H at an interstitial site in amorphous In-Al-Zn oxide (In:Al:Zn = 3:1:2 at. ratio) by DD-PBE0 (remark: a learned potential made the glass; not checked against measurements; in r2SCAN it would probably ionise first at some sites) => standard deviation over sites of the lowest single-hop migration barrier for H moving between metal atoms, charge state -1 0.40 eV
substitutional Cl on the O site in amorphous In-Ga-O (In:Ga = 2:1) by HSE06 (relaxed in HSE06) (remark: a learned potential made the glass; not checked against measurements; a lower hop is often missed; one hop doesn't show how mobile it is) => σ over sites of the minimum single-hop migration barrier, Cl at q = +1 0.60 eV
a-In-Zn-O (In:Zn = 1:3) containing an Cl_i defect by r2SCAN (remark: a learned potential made the glass; not checked against measurements; a lower hop is often missed; one hop doesn't show how mobile it is) => σ over sites of the minimum single-hop migration barrier, Cl at q = -1 0.57 eV
interstitial Cl in amorphous In-Ga oxide (In:Ga = 1:2) by r2SCAN (remark: a learned potential made the glass; not checked against measurements; a lower hop is often missed; one hop doesn't show how mobile it is) => σ over sites of the minimum single-hop migration barrier, Cl at q = -1 0.53 eV
single Cl-for-O substitution in an amorphous oxide with cation composition In:Ga:Zn = 2:3:1 by HSE06 (relaxed in HSE06) (remark: a learned potential made the glass; not checked against measurements; a lower hop is often missed; one hop doesn't show how mobile it is; the sites that gave a value needn't be typical) => σ over sites of the minimum single-hop migration barrier, Cl at q = +1 0.37 eV
V_O in a-In-Ga-Zn-O (In:Ga:Zn = 2:1:3) by r2SCAN (remark: a learned potential made the glass; not checked against measurements) => site-to-site standard deviation of the minimum single-hop vacancy migration barrier, q = +2 0.30 eV
single F-for-O substitution in an amorphous oxide with cation composition In:Ga:Zn = 1:1:4 by HSE06 (relaxed in HSE06) (remark: a learned potential made the glass; not checked against measurements; a lower hop is often missed; one hop doesn't show how mobile it is) => σ over sites of the minimum single-hop migration barrier, F at q = +1 0.65 eV
an O vacancy holding one H in amorphous In-Ga-Sn oxide (In:Ga:Sn = 4:1:1) by HSE06 (relaxed in HSE06) (remark: a learned potential made the glass; not checked against measurements; in r2SCAN it would probably ionise first at some sites) => standard deviation among sites of the lowest single-hop barrier for hydrogen hopping from a metal to a hydroxyl, charge state +1 0.26 eV, standard deviation over sites of the lowest single-hop migration barrier for H moving between metal atoms, charge state +1 0.50 eV
V_O defect in amorphous In-Zn oxide, In/Zn = 2/1 by HSE06 (remark: a learned potential made the glass; not checked against measurements) => site-to-site standard deviation of the minimum single-hop vacancy migration barrier, q = +2 0.23 eV
substitutional Cl on the O site in amorphous In-Zn-O (In:Zn = 1:1) by HSE06 (remark: a learned potential made the glass; not checked against measurements; a lower hop is often missed; one hop doesn't show how mobile it is) => σ over sites of the minimum single-hop migration barrier, Cl at q = +1 0.51 eV
low-density amorphous InGaZnO4 (4.75 g/cm³) with one O atom replaced by F by r2SCAN (remark: a learned potential made the glass; not checked against measurements; a lower hop is often missed; one hop doesn't show how mobile it is) => σ over sites of the minimum single-hop migration barrier, F at q = +1 0.44 eV
a-In-Ge-O (In:Ge = 5:1) containing an H_i defect by r2SCAN (remark: a learned potential made the glass; not checked against measurements; in r2SCAN it would probably ionise first at some sites) => standard deviation over sites of the lowest single-hop migration barrier for H moving between metal atoms, charge state -1 0.27 eV
a-In-Mg-O (In:Mg = 5:1) containing an H_i defect by HSE06 (remark: a learned potential made the glass; not checked against measurements) => σ(E_m,min) over sites, proton hop to another O, q = +1 0.17 eV
single Cl-for-O substitution in an amorphous oxide with cation composition In:Ga:Zn = 2:1:2 by HSE06 (relaxed in HSE06) (remark: a learned potential made the glass; not checked against measurements; a lower hop is often missed; one hop doesn't show how mobile it is; the sites that gave a value needn't be typical) => σ over sites of the minimum single-hop migration barrier, Cl at q = +1 0.53 eV
single F-for-O substitution in an amorphous oxide with cation composition In:Ga:Zn = 4:1:1 by HISS (remark: a learned potential made the glass; not checked against measurements; a lower hop is often missed; one hop doesn't show how mobile it is) => σ over sites of the minimum single-hop migration barrier, F at q = +1 0.59 eV
an O vacancy in amorphous Al-Sn-Zn oxide (Al:Sn:Zn = 1:2:4) by HISS (remark: a learned potential made the glass; not checked against measurements) => site-to-site standard deviation of the minimum single-hop vacancy migration barrier, q = +2 0.43 eV
an O vacancy holding one H in amorphous Ga-Sn-Zn oxide (Ga:Sn:Zn = 1:2:4) by HISS (remark: a learned potential made the glass; not checked against measurements) => standard deviation among sites of the lowest single-hop barrier for hydrogen hopping from a metal to a hydroxyl, charge state +1 0.68 eV, standard deviation over sites of the lowest single-hop migration barrier for H moving between metal atoms, charge state +1 0.88 eV
Cl on O's site in amorphous Ga-Zn oxide (Ga:Zn = 1:2) by HISS (remark: a learned potential made the glass; not checked against measurements; a lower hop is often missed; one hop doesn't show how mobile it is) => σ over sites of the minimum single-hop migration barrier, Cl at q = +1 0.65 eV
V_O defect in amorphous In-Sn oxide, In/Sn = 1/1 by r2SCAN (remark: a learned potential made the glass; not checked against measurements) => site-to-site standard deviation of the minimum single-hop vacancy migration barrier, q = +2 0.21 eV
one H substituting for O in amorphous SnO2 by HISS (remark: a learned potential made the glass; not checked against measurements; in r2SCAN it would probably ionise first at some sites) => standard deviation among sites of the lowest single-hop barrier for hydrogen hopping from a metal to a hydroxyl, charge state +1 0.63 eV, standard deviation over sites of the lowest single-hop migration barrier for H moving between metal atoms, charge state +1 0.86 eV